Relaxed structures from a DFT study of Sr on Ga's site in Ga7AlAs8 (F-43m)

They can include metastable forms and reference structures, such as a clean host or a free molecule. Learned potentials proposed many of the starting structures, and made any amorphous part.

A periodic cell (Al4As32Ga27Sr, charge -1), relaxed in r2SCAN with forces of up to 0.12 eV/Å left:
64
Lattice="0 11.3396 0 -11.3396 0 0 0 0 11.3396" pbc="T T T"
Sr -0.709 10.631 0.706
As -7.059 1.452 1.383
As -9.888 4.281 1.383
As -4.271 4.321 1.408
As -7.019 7.068 1.408
As -1.363 7.167 1.36
As -4.173 9.976 1.359
As -1.567 1.782 1.562
As -9.558 9.773 1.563
Ga -5.666 2.872 2.818
Ga -8.468 5.673 2.818
Ga -2.791 5.739 2.787
Ga -5.601 8.549 2.787
Ga -8.379 0.032 2.879
Ga -2.892 0.198 2.885
Ga -11.309 2.961 2.879
Ga -11.142 8.448 2.886
As -9.899 1.441 4.223
As -4.229 7.111 4.226
As -1.364 9.976 4.166
As -4.337 1.464 4.332
As -7.081 4.259 4.257
As -1.412 4.321 4.268
As -9.876 7.003 4.333
As -7.019 9.928 4.268
Al -11.316 0.024 5.641
Al -5.653 5.687 5.648
Ga -2.79 8.55 5.597
Ga -5.724 0.006 5.72
Ga -8.503 2.837 5.683
Ga -2.822 2.872 5.662
Ga -11.334 5.615 5.721
Ga -8.468 8.517 5.663
As -1.411 7.069 7.015
As -4.271 9.928 7.014
As -7.136 1.406 7.132
As -1.389 1.45 7.054
As -9.934 4.204 7.132
As -4.262 4.259 7.076
As -7.08 7.078 7.077
As -9.889 9.951 7.054
Ga -2.883 0.031 8.377
Ga -11.309 8.457 8.377
Ga -5.686 2.837 8.499
Ga -8.503 5.653 8.498
Ga -2.822 5.674 8.462
Ga -5.665 8.518 8.463
Ga -8.606 0.067 8.6
Ga -11.274 2.734 8.599
As -1.569 9.771 9.556
As -4.228 1.44 9.895
As -7.136 4.204 9.93
As -1.389 4.281 9.883
As -4.337 7.003 9.873
As -9.899 7.112 9.896
As -7.059 9.951 9.883
As -10.131 1.209 10.126
Ga -2.892 8.448 11.141
Al -5.647 0.024 11.311
Ga -8.605 2.735 11.267
Ga -2.884 2.96 11.303
Ga -5.724 5.615 11.331
Al -11.316 5.693 11.311
Ga -8.379 8.456 11.303

A periodic cell (Al4As32Ga27Sr, charge +1), relaxed in r2SCAN with forces of up to 0.22 eV/Å left:
64
Lattice="0 11.3396 0 -11.3396 0 0 0 0 11.3396" pbc="T T T"
Sr -0.009 11.325 1.074
As -7.07 1.427 1.369
As -9.913 4.27 1.369
As -4.255 4.269 1.442
As -7.075 7.089 1.442
As -1.414 7.092 1.382
As -4.248 9.927 1.382
As -1.952 1.952 1.686
As -9.384 9.382 1.693
Ga -5.686 2.823 2.832
Ga -8.517 5.654 2.832
Ga -2.809 5.698 2.835
Ga -5.642 8.531 2.835
Ga -2.986 0.046 2.879
Ga -0.043 3.005 2.856
Ga -11.295 8.351 2.882
Ga -8.331 11.297 2.858
As -9.969 1.371 4.122
As -7.093 4.247 4.228
As -4.26 7.08 4.229
As -1.384 9.956 4.152
As -4.337 1.429 4.344
As -1.429 4.336 4.346
As -9.91 7.001 4.346
As -7.002 9.911 4.348
Al 0 0 5.641
Ga -8.532 2.808 5.591
Al -5.676 5.663 5.647
Ga -2.826 8.514 5.588
Ga -2.841 2.841 5.684
Ga -8.499 8.499 5.684
Ga -5.672 0 5.793
Ga -0.001 5.667 5.792
As -7.159 1.424 7.081
As -1.405 1.414 7.062
As -9.917 4.18 7.081
As -4.265 4.266 7.07
As -7.074 7.075 7.071
As -1.43 7.157 7.076
As -9.926 9.934 7.062
As -4.182 9.911 7.077
Ga -5.713 2.848 8.444
Ga -8.493 5.627 8.444
Ga -2.847 5.711 8.447
Ga -5.629 8.493 8.447
Ga -8.576 0.045 8.525
Ga -11.296 2.764 8.526
Ga -0.043 8.576 8.506
Ga -2.763 11.298 8.507
As -4.294 1.395 9.824
As -1.385 4.31 9.831
As -9.947 7.046 9.823
As -7.03 9.956 9.83
As -7.083 4.258 9.91
As -4.26 7.08 9.91
As -10.009 1.33 10.014
As -1.343 9.996 9.993
Ga -2.939 2.95 11.081
Ga -8.395 8.405 11.079
Ga -8.533 2.807 11.247
Ga -2.809 8.531 11.248
Al -5.657 0.004 11.319
Al -11.336 5.683 11.319
Ga -5.671 5.671 11.313

A periodic cell (Al4As32Ga27Sr, atomic moments summing to 0.6 μB), relaxed in r2SCAN:
64
Lattice="0 11.3396 0 -11.3396 0 0 0 0 11.3396" pbc="T T T"
Ga -2.835 2.951 0.028
Ga -5.746 5.622 0.005
Ga -8.446 8.532 0.046
Sr -0.788 11.041 0.017
As -7.073 1.424 1.402
As -9.869 4.285 1.406
As -4.291 4.305 1.427
As -7.043 7.1 1.428
As -1.375 7.112 1.414
As -9.844 9.927 1.421
As -4.186 9.961 1.399
As -1.574 1.785 1.734
Ga -5.67 2.842 2.829
Ga -8.463 5.694 2.839
Ga -2.818 5.702 2.827
Ga -11.227 8.528 2.832
Ga -5.609 8.516 2.831
Ga -8.478 11.332 2.818
Ga -2.841 0.079 2.921
Ga -11.22 2.958 2.94
As -7.066 9.923 4.224
As -1.369 9.943 4.236
As -9.863 1.426 4.272
As -4.304 1.433 4.302
As -7.063 4.265 4.259
As -1.411 4.305 4.285
As -9.903 7.071 4.272
As -4.222 7.099 4.263
Ga -8.468 8.505 5.65
Al -11.31 0.017 5.664
Ga -5.733 0.005 5.662
Ga -8.461 2.848 5.696
Ga -2.821 2.84 5.669
Ga -11.309 5.663 5.674
Al -5.647 5.676 5.674
Ga -2.798 8.534 5.651
As -4.313 9.926 7.012
As -7.072 1.42 7.115
As -1.373 1.444 7.076
As -9.905 4.261 7.087
As -4.232 4.252 7.088
As -7.073 7.086 7.083
As -1.392 7.07 7.055
As -9.853 9.958 7.062
Ga -2.888 0.028 8.369
Ga -11.165 8.427 8.417
Ga -11.251 2.82 8.537
Ga -5.63 2.829 8.515
Ga -8.468 5.651 8.504
Ga -2.816 5.664 8.501
Ga -5.677 8.513 8.499
Ga -8.519 0.07 8.559
As -1.847 9.367 9.343
As -7.103 4.195 9.931
As -1.374 4.272 9.91
As -4.346 6.99 9.909
As -7.07 9.945 9.918
As -10.006 1.339 9.991
As -4.181 1.418 9.954
As -9.845 7.081 9.953
Al -5.65 0.009 11.333
Ga -8.554 2.77 11.302
Al -11.314 5.683 11.337
Ga -2.933 8.359 11.32

A periodic cell (Al4As32Ga27Sr, charge -1), relaxed in r2SCAN:
64
Lattice="0 11.3396 0 -11.3396 0 0 0 0 11.3396" pbc="T T T"
Ga -2.876 2.77 0.011
Ga -5.681 5.658 0.019
Ga -8.53 8.494 0.018
Ga -2.843 8.506 0.014
Al -5.693 11.325 0.025
Ga -0.076 11.318 0.017
As -9.334 4.86 0.814
As -1.471 1.383 1.386
As -4.261 4.24 1.44
As -7.022 7.155 1.448
As -9.945 9.922 1.437
As -4.244 9.94 1.428
As -7.115 1.385 1.457
As -1.456 7.07 1.451
Sr -10.876 3.159 2.603
Ga -2.828 0.009 2.825
Ga -5.683 2.827 2.849
Ga -5.62 8.544 2.845
Ga -0.012 8.493 2.849
Ga -2.889 5.677 2.909
Ga -8.428 5.755 2.87
Ga -8.5 11.276 2.915
As -4.251 1.414 4.265
As -7.117 4.222 4.287
As -1.514 4.321 4.339
As -9.95 7.068 4.291
As -4.303 7.101 4.286
As -7.049 9.884 4.278
As -1.431 9.918 4.267
As -9.83 1.243 4.43
Ga -8.501 2.76 5.74
Ga -2.845 2.848 5.688
Al -5.7 5.654 5.695
Ga -0.079 5.671 5.722
Ga -8.513 8.498 5.687
Ga -2.849 8.497 5.677
Ga -5.668 11.338 5.682
Al -0.011 11.293 5.726
As -7.046 1.406 7.138
As -1.432 1.41 7.105
As -9.946 4.238 7.101
As -4.256 4.252 7.09
As -7.106 7.076 7.113
As -1.433 7.122 7.13
As -9.922 9.91 7.11
As -4.258 9.918 7.102
Ga -2.849 0.001 8.525
Ga -5.621 2.834 8.493
Ga -0.014 2.829 8.532
Ga -8.532 5.663 8.528
Ga -2.845 5.664 8.515
Ga -5.678 8.502 8.519
Ga -0.003 8.54 8.495
Ga -8.51 11.334 8.518
As -9.946 1.387 9.948
As -4.294 1.395 9.927
As -7.03 4.23 9.87
As -9.969 7.14 9.884
As -4.264 7.079 9.941
As -7.105 9.91 9.945
As -1.433 9.903 9.91
As -1.454 4.232 9.952
Ga -8.433 2.799 11.271
Al -0.048 5.738 11.284

A periodic cell (Al4As32Ga27Sr, charge +1), relaxed in r2SCAN with forces of up to 0.21 eV/Å left:
64
Lattice="0 11.3396 0 -11.3396 0 0 0 0 11.3396" pbc="T T T"
Al -5.69 0.006 0.028
Ga -8.542 2.93 0.027
Ga -2.845 8.495 -0.001
Ga -8.528 8.586 0.014
Al -11.312 5.646 0.072
As -1.947 1.169 0.897
As -7.084 1.464 1.412
As -4.294 4.352 1.436
As -7.155 7.102 1.408
As -1.411 7.113 1.424
As -4.336 9.836 1.411
As -10.007 4.181 1.498
As -9.962 10.056 1.461
Sr -11.315 1.775 2.836
Ga -5.661 2.853 2.826
Ga -8.572 5.661 2.787
Ga -5.66 8.379 2.838
Ga -11.336 8.535 2.83
Ga -2.98 11.303 2.79
Ga -2.767 5.669 2.883
Ga -8.333 11.317 2.899
As -1.346 4.174 4.177
As -7.031 4.35 4.213
As -9.929 7.111 4.245
As -1.376 10.033 4.218
As -4.255 1.45 4.252
As -4.187 7.09 4.278
As -6.999 9.82 4.267
As -9.394 1.123 4.816
Ga -5.654 0.003 5.647
Ga -2.816 2.926 5.644
Ga -0.048 5.664 5.599
Al -5.636 5.717 5.691
Ga -8.498 8.491 5.683
Ga -2.824 8.591 5.655
Ga -8.401 3.092 5.754
Al -11.298 11.28 5.847
As -1.432 7.099 7.016
As -7.087 1.396 7.085
As -1.421 1.451 7.081
As -4.262 4.263 7.095
As -9.944 4.352 7.125
As -7.076 7.099 7.104
As -4.256 9.956 7.09
As -9.907 9.821 7.185
Ga -2.814 0.009 8.487
Ga -11.336 2.849 8.488
Ga -5.672 2.86 8.501
Ga -2.85 5.729 8.461
Ga 0.001 8.377 8.512
Ga -5.67 8.53 8.504
Ga -8.516 11.338 8.525
Ga -8.497 5.731 8.555
As -1.435 9.826 9.84
As -4.271 1.391 9.907
As -9.92 1.456 9.913
As -7.087 4.259 9.916
As -1.389 4.343 9.859
As -4.269 7.102 9.914
As -7.082 9.951 9.927
As -9.924 7.085 10.005
Ga -2.954 3.089 11.206
Ga -0.061 11.317 11.178
Ga -5.722 5.726 11.327

A periodic cell (Al4As32Ga27Sr, atomic moments summing to 0.6 μB), relaxed in r2SCAN with forces of up to 0.22 eV/Å left:
64
Lattice="0 11.3396 0 -11.3396 0 0 0 0 11.3396" pbc="T T T"
Al -5.676 0.021 0.013
Ga -8.525 2.937 0.006
Ga -8.513 8.563 0.001
Al -11.311 5.657 0.055
As -1.897 1.095 0.937
As -7.087 1.464 1.403
As -4.269 4.326 1.434
As -7.136 7.095 1.408
As -1.414 7.113 1.418
As -4.339 9.845 1.414
As -9.942 10.009 1.437
As -9.972 4.222 1.463
Ga -5.667 2.858 2.827
Ga -8.556 5.67 2.79
Ga -5.668 8.396 2.841
Ga -11.335 8.528 2.829
Ga -2.969 11.284 2.811
Sr -0.009 1.957 2.864
Ga -2.79 5.685 2.876
Ga -8.367 11.306 2.858
As -1.386 4.241 4.216
As -7.063 4.32 4.225
As -9.925 7.112 4.249
As -1.393 9.998 4.23
As -4.25 1.454 4.253
As -4.213 7.089 4.279
As -7.007 9.848 4.256
As -9.439 1.056 4.761
Ga -0.043 5.68 5.622
Ga -5.665 0.023 5.66
Ga -2.831 2.935 5.662
Ga -8.42 2.991 5.744
Al -5.655 5.7 5.684
Ga -8.5 8.51 5.677
Ga -2.832 8.57 5.662
Al -11.315 11.266 5.816
As -1.433 7.1 7.041
As -7.061 1.442 7.108
As -1.419 1.451 7.074
As -9.941 4.326 7.1
As -4.271 4.278 7.11
As -7.08 7.104 7.096
As -4.254 9.961 7.091
As -9.916 9.835 7.182
Ga -8.505 0.018 8.506
Ga -2.827 0.032 8.498
Ga -5.67 2.848 8.508
Ga -11.335 2.852 8.49
Ga -8.504 5.716 8.53
Ga -2.84 5.712 8.485
Ga -11.338 8.393 8.515
Ga -5.669 8.529 8.503
As -1.425 9.849 9.841
As -4.283 1.435 9.901
As -9.915 1.456 9.915
As -7.076 4.276 9.906
As -1.392 4.316 9.888
As -4.263 7.105 9.919
As -7.081 9.956 9.923
As -9.921 7.079 9.985
Ga -2.924 2.998 11.238
Ga -0.023 11.298 11.202
Ga -5.699 5.71 11.335
Ga -2.84 8.511 11.337

A periodic cell (Al4As32Ga27Sr, charge +1), relaxed in r2SCAN with forces of up to 0.17 eV/Å left:
64
Lattice="0 11.3396 0 -11.3396 0 0 0 0 11.3396" pbc="T T T"
Al -11.269 5.647 0.02
Ga -5.59 5.641 0.028
Ga -2.831 8.492 0.009
Al -5.69 11.329 0.002
Ga -8.534 2.882 0.067
As -1.665 0.892 0.9
As -7.072 1.428 1.419
As -7.076 7.017 1.41
As -1.379 7.102 1.41
As -4.34 9.84 1.404
As -9.819 9.881 1.434
As -10.011 4.19 1.481
As -4.117 4.208 1.465
Ga -5.654 2.843 2.827
Ga -8.528 5.604 2.785
Ga -11.321 8.52 2.825
Ga -5.784 8.504 2.833
Ga -2.879 11.196 2.786
Ga -8.515 0.075 2.884
Sr -1.031 2.84 2.853
Ga -2.861 5.844 2.892
As -10.002 1.465 4.207
As -4.166 1.451 4.216
As -7.071 4.25 4.242
As -9.829 7.149 4.218
As -1.387 9.926 4.246
As -4.356 7.168 4.272
As -7.072 9.994 4.258
As -1.69 4.79 4.797
Ga -8.51 2.784 5.597
Ga -2.833 8.523 5.639
Al -11.27 0.008 5.662
Ga -5.591 0.009 5.66
Al -5.691 5.669 5.681
Ga -8.442 8.551 5.678
Ga -2.888 2.881 5.817
Ga -11.075 5.781 5.768
As -7.071 1.407 7.019
As -1.389 1.424 7.082
As -9.816 4.232 7.128
As -7.072 7.102 7.1
As -1.437 7.096 7.085
As -9.906 9.914 7.093
As -4.218 9.921 7.088
As -4.344 4.266 7.173
Ga -2.832 0.029 8.487
Ga -11.321 2.843 8.49
Ga -5.782 2.833 8.51
Ga -2.833 5.659 8.519
Ga -11.301 8.501 8.5
Ga -5.645 8.506 8.502
Ga -8.444 11.328 8.46
Ga -8.441 5.685 8.556
As -4.35 1.397 9.848
As -9.834 1.446 9.862
As -1.38 4.257 9.908
As -9.917 7.085 9.92
As -4.231 7.083 9.927
As -7.071 9.908 9.908
As -1.435 9.909 9.897
As -7.077 4.255 9.995
Ga -2.855 2.777 11.178
Ga -11.087 11.224 11.215
Ga -8.444 8.453 11.321

A periodic cell (Al4As32Ga27Sr, atomic moments summing to 0.6 μB), relaxed in r2SCAN:
64
Lattice="0 11.3396 0 -11.3396 0 0 0 0 11.3396" pbc="T T T"
Ga -8.497 2.911 0.01
Al -11.281 5.648 0.035
Ga -8.499 8.521 0
Ga -2.824 8.471 0.004
Al -5.668 11.328 0.017
As -1.944 0.993 0.887
As -7.078 1.429 1.412
As -9.917 4.247 1.429
As -4.25 4.29 1.438
As -7.103 7.068 1.41
As -1.397 7.067 1.421
As -4.316 9.821 1.418
As -9.924 9.966 1.444
Sr 0 1.983 2.688
Ga -5.655 2.83 2.829
Ga -8.519 5.651 2.799
Ga -5.656 8.386 2.838
Ga -11.328 8.492 2.83
Ga -2.957 11.256 2.836
Ga -2.768 5.638 2.889
Ga -8.371 11.286 2.885
As -1.348 4.17 4.185
As -7.044 4.288 4.235
As -9.914 7.068 4.245
As -1.381 9.961 4.236
As -4.238 1.431 4.264
As -4.206 7.058 4.266
As -7.007 9.823 4.261
As -9.521 1.132 4.668
Ga -0.021 5.611 5.606
Ga -8.384 2.932 5.749
Ga -2.789 2.896 5.655
Al -5.632 5.666 5.686
Ga -8.497 8.476 5.672
Ga -2.813 8.516 5.66
Ga -5.648 11.325 5.661
Al -11.294 11.272 5.784
As -1.403 7.048 7.032
As -7.037 1.401 7.114
As -1.403 1.419 7.084
As -4.244 4.233 7.095
As -9.912 4.275 7.095
As -7.07 7.07 7.092
As -4.235 9.918 7.086
As -9.905 9.831 7.151
Ga -11.323 2.829 8.496
Ga -5.652 2.824 8.497
Ga -8.488 5.671 8.526
Ga -2.827 5.67 8.477
Ga -11.32 8.38 8.482
Ga -5.659 8.496 8.504
Ga -8.497 11.33 8.506
Ga -2.815 11.335 8.495
As -1.413 9.805 9.833
As -9.901 1.43 9.925
As -4.276 1.401 9.896
As -7.054 4.235 9.901
As -1.379 4.288 9.898
As -4.244 7.07 9.916
As -7.073 9.925 9.924
As -9.907 7.065 9.95
Ga -2.91 2.961 11.242
Ga -0.003 11.239 11.19
Ga -5.678 5.669 11.332

A periodic cell (Al4As32Ga27Sr, atomic moments summing to 0.6 μB), relaxed in r2SCAN:
64
Lattice="0 11.3396 0 -11.3396 0 0 0 0 11.3396" pbc="T T T"
Ga -8.526 2.899 0.048
Al -11.276 5.639 0.031
Ga -5.647 5.663 0.004
As -1.857 0.868 0.834
As -7.082 1.428 1.411
As -4.195 4.254 1.439
As -7.109 7.031 1.423
As -1.388 7.095 1.401
As -4.354 9.823 1.398
As -9.857 9.916 1.441
As -10.002 4.183 1.468
Sr -0.714 2.485 2.85
Ga -5.665 2.84 2.82
Ga -8.559 5.603 2.789
Ga -5.736 8.445 2.84
Ga -11.325 8.509 2.825
Ga -2.945 11.195 2.807
Ga -8.448 0.011 2.885
Ga -2.837 5.766 2.868
As -4.197 1.452 4.231
As -7.083 4.255 4.234
As -9.876 7.113 4.238
As -1.387 9.942 4.243
As -9.827 1.367 4.31
As -4.295 7.118 4.264
As -7.039 9.919 4.259
As -1.555 4.582 4.535
Ga -5.617 0.006 5.662
Ga -8.478 2.823 5.657
Ga -2.842 2.912 5.745
Al -5.679 5.664 5.665
Ga -8.467 8.519 5.672
Ga -2.827 8.518 5.657
Al -11.246 11.33 5.685
Ga -11.237 5.781 5.757
As -7.064 1.415 7.061
As -1.38 1.427 7.064
As -9.872 4.261 7.099
As -4.307 4.259 7.129
As -7.074 7.084 7.092
As -1.411 7.129 7.113
As -9.907 9.889 7.11
As -4.227 9.927 7.089
Ga -2.811 0.023 8.486
Ga -11.32 2.843 8.49
Ga -5.728 2.835 8.497
Ga -8.476 5.676 8.536
Ga -2.828 5.67 8.493
Ga -11.309 8.482 8.51
Ga -5.659 8.505 8.502
Ga -8.475 11.335 8.48
As -9.863 1.445 9.894
As -4.324 1.408 9.852
As -7.079 4.248 9.946
As -1.387 4.27 9.905
As -9.925 7.075 9.932
As -4.239 7.08 9.918
As -7.086 9.913 9.918
As -1.402 9.892 9.883
Ga -2.904 2.862 11.201
Ga -11.185 11.256 11.242
Ga -8.484 8.474 11.335
Ga -2.825 8.495 11.334
Al -5.691 11.337 11.334

A periodic cell (Al4As32Ga27Sr, charge -1), relaxed in r2SCAN:
64
Lattice="0 11.3396 0 -11.3396 0 0 0 0 11.3396" pbc="T T T"
As -2.075 0.736 0.695
As -7.053 1.424 1.39
As -9.915 4.235 1.393
As -4.207 4.287 1.428
As -7.105 7.039 1.398
As -1.375 7.084 1.397
As -4.327 9.812 1.418
As -9.859 9.941 1.424
Sr -0.466 2.284 2.542
Ga -5.635 2.832 2.807
Ga -8.521 5.615 2.787
Ga -5.712 8.425 2.819
Ga -11.3 8.504 2.809
Ga -2.916 11.219 2.825
Ga -8.424 0.004 2.874
Ga -2.805 5.726 2.877
As -4.197 1.437 4.24
As -7.056 4.252 4.226
As -9.886 7.079 4.232
As -7.024 9.892 4.24
As -1.359 9.939 4.243
As -9.783 1.343 4.334
As -1.422 4.352 4.285
As -4.258 7.112 4.251
Ga -2.809 8.518 5.649
Ga -5.618 11.336 5.648
Ga -8.457 2.828 5.655
Ga -2.79 2.913 5.668
Ga -11.315 5.675 5.656
Al -5.643 5.663 5.651
Ga -8.467 8.503 5.65
Al -11.236 11.326 5.688
As -7.061 1.406 7.048
As -1.397 7.074 7.048
As -1.373 1.425 7.051
As -9.883 4.256 7.068
As -4.256 4.254 7.084
As -7.054 7.081 7.07
As -9.888 9.874 7.097
As -4.203 9.938 7.082
Ga -5.694 2.833 8.441
Ga -11.308 8.433 8.448
Ga -2.784 0.024 8.502
Ga -11.305 2.833 8.483
Ga -8.471 5.672 8.499
Ga -2.816 5.667 8.479
Ga -5.636 8.506 8.483
Ga -8.468 11.329 8.479
As -4.304 1.455 9.835
As -1.348 9.845 9.831
As -9.863 1.431 9.9
As -7.048 4.248 9.887
As -1.372 4.274 9.898
As -9.899 7.081 9.899
As -4.221 7.086 9.909
As -7.05 9.924 9.91
Ga -2.886 2.888 11.24
Ga -11.262 11.264 11.237
Al -5.628 0.003 11.326
Ga -8.474 2.899 11.335
Al -11.259 5.661 11.337
Ga -5.646 5.666 11.321
Ga -8.478 8.5 11.315
Ga -2.793 8.506 11.323

A periodic cell (Al4As32Ga27Sr, charge -1), relaxed in r2SCAN:
64
Lattice="0 11.3396 0 -11.3396 0 0 0 0 11.3396" pbc="T T T"
Al -11.313 5.661 0.024
As -1.474 1.403 1.294
As -7.072 1.46 1.382
As -9.886 4.302 1.382
As -4.238 4.286 1.401
As -7.054 7.126 1.407
As -1.405 7.12 1.396
As -4.264 9.917 1.409
As -9.942 9.964 1.375
Ga -2.84 0.04 2.746
Ga -5.657 2.864 2.823
Ga -8.503 5.711 2.761
Ga -2.828 5.718 2.828
Ga -11.327 8.535 2.825
Ga -5.608 8.466 2.832
Ga -8.41 11.285 2.777
Sr -11.007 2.39 3.282
As -4.225 1.457 4.232
As -7.076 4.306 4.221
As -9.909 7.114 4.236
As -7.005 9.87 4.204
As -1.408 9.979 4.22
As -1.466 4.382 4.276
As -4.225 7.095 4.262
As -9.245 0.779 4.9
Ga -5.673 0.047 5.636
Ga -2.838 2.942 5.649
Ga -8.413 2.904 5.731
Al -5.657 5.687 5.671
Ga -0.05 5.744 5.658
Ga -8.494 8.531 5.658
Ga -2.822 8.554 5.655
Al -11.329 11.242 5.78
As -1.407 1.463 7.046
As -7.008 1.479 7.15
As -9.939 4.307 7.059
As -4.263 4.276 7.111
As -7.079 7.105 7.076
As -1.416 7.149 7.101
As -4.259 9.963 7.059
As -9.927 9.842 7.183
Ga -8.495 0.03 8.494
Ga -2.825 0.03 8.467
Ga -11.327 2.861 8.49
Ga -8.495 5.689 8.499
Ga -2.825 5.7 8.485
Ga -5.662 8.531 8.494
Ga -5.61 2.848 8.555
Ga -11.321 8.453 8.565
As -4.225 1.424 9.927
As -9.911 1.451 9.913
As -7.052 4.275 9.9
As -1.405 4.287 9.906
As -4.242 7.114 9.912
As -7.081 9.948 9.917
As -1.416 9.919 9.869
As -9.91 7.064 9.958
Al -5.656 0.013 11.334
Ga -0.053 0.022 11.274
Ga -8.5 2.922 11.318
Ga -2.83 2.859 11.307
Ga -5.666 5.697 11.327
Ga -8.498 8.525 11.332
Ga -2.825 8.543 11.325

A periodic cell (Al8As64Ga55Sr, charge +1), relaxed in r2SCAN with forces of up to 0.11 eV/Å left:
128
Lattice="-11.3396 0 11.3396 0 11.3396 11.3396 -11.3396 11.3396 0" pbc="T T T"
Ga -8.518 8.503 0.015
As -1.887 0.965 1.154
As -4.265 4.26 1.449
As -7.103 7.084 1.433
As -9.928 9.922 1.451
Ga -5.665 8.498 2.834
Ga -2.823 5.645 2.911
Ga -8.526 11.344 2.924
As -1.376 4.195 4.194
As -4.29 1.434 4.32
As -7.094 4.251 4.272
As -9.93 7.082 4.27
As -4.264 7.093 4.251
As -12.745 9.888 4.318
As -7.073 9.903 4.253
As -9.946 12.765 4.255
Ga -0.051 5.608 5.647
Ga -8.512 2.83 5.68
Ga -2.788 2.869 5.659
Ga -11.35 5.668 5.685
Al -5.666 5.671 5.669
Ga -14.185 8.489 5.72
Ga -8.508 8.507 5.674
Ga -2.837 8.491 5.667
Ga -17.039 11.339 5.721
Ga -5.679 11.338 5.673
Al -11.314 11.376 5.668
Ga -8.544 14.135 5.667
As -7.117 1.417 7.128
As -9.931 4.247 7.101
As -4.234 4.258 7.066
As -12.76 7.07 7.124
As -7.082 7.091 7.078
As -1.419 7.059 7.063
As -15.602 9.923 7.119
As -9.922 9.941 7.07
As -4.26 9.914 7.078
As -12.758 12.758 7.09
As -7.096 12.761 7.078
As -9.928 15.591 7.084
Ga -11.349 2.838 8.527
Ga -8.498 5.677 8.485
Ga -17.021 8.507 8.533
Ga -5.674 8.502 8.508
Ga -11.351 8.555 8.472
Ga -14.169 11.347 8.516
Ga -8.511 11.345 8.5
Ga -2.85 11.333 8.492
Ga -16.958 14.159 8.469
Ga -11.343 14.174 8.505
Ga -14.166 16.992 8.503
Ga -8.519 17.003 8.513
Ga -11.333 19.792 8.462
Ga -14.178 5.669 8.559
Ga -19.862 11.338 8.563
As -9.896 7.166 9.849
As -1.443 9.84 9.844
As -7.013 4.274 9.853
As -4.245 7.082 9.912
As -12.759 9.926 9.932
As -7.08 9.938 9.917
As -4.321 12.747 9.859
As -15.589 12.757 9.933
As -9.925 12.759 9.926
As -12.751 15.591 9.932
As -7.097 15.594 9.929
As -9.926 18.423 9.93
As -9.963 1.44 10.004
As -12.74 4.235 9.995
As -15.602 7.091 9.958
As -18.43 9.928 9.961
Al -11.33 5.811 11.282
Ga -8.498 8.533 11.337
Ga -11.34 11.343 11.344
Al -5.69 11.355 11.348
Ga -19.722 14.196 11.303
Ga -14.166 14.172 11.344
Ga -8.514 14.175 11.346
Ga -2.959 14.15 11.31
Ga -16.982 17.005 11.346
Al -11.343 17.011 11.344
Ga -11.402 22.544 11.306
Ga -14.173 8.51 11.36
Al -17.01 11.354 11.36
Ga -5.687 17.005 11.359
Ga -14.177 19.819 11.35
As -9.421 4.781 12.404
As -7.032 7.138 12.743
As -4.29 9.893 12.748
As -12.766 7.087 12.791
As -15.594 9.931 12.768
As -9.923 9.926 12.765
As -18.428 12.753 12.802
As -12.755 12.755 12.768
As -7.099 12.761 12.77
As -15.581 15.589 12.768
As -9.93 15.596 12.76
As -12.759 18.419 12.77
Sr -11.254 2.815 13.34
Ga -11.335 8.508 14.184
Ga -14.169 11.333 14.187
Ga -8.507 11.339 14.186
Ga -16.997 14.181 14.192
Ga -11.337 14.173 14.179
Ga -5.685 14.169 14.191
Ga -14.173 17.008 14.192
Ga -8.515 16.999 14.19
Ga -17.005 19.847 14.228
Ga -11.354 19.835 14.192
Ga -19.733 17.105 14.328
Ga -14.303 22.558 14.347
As -9.939 7.109 15.641
As -12.752 9.922 15.609
As -7.091 9.929 15.614
As -15.586 12.755 15.607
As -9.927 12.756 15.601
As -12.756 15.588 15.604
As -15.586 18.423 15.616
As -18.388 15.579 15.652
Al -11.341 11.346 17.02
Ga -14.176 14.179 17.026
Ga -19.844 19.862 17.047
Al -16.996 17.027 17.053
As -9.931 9.942 18.45
As -12.758 12.76 18.443
As -15.579 15.602 18.453
As -18.433 18.433 18.453
Ga -17.048 14.193 19.814
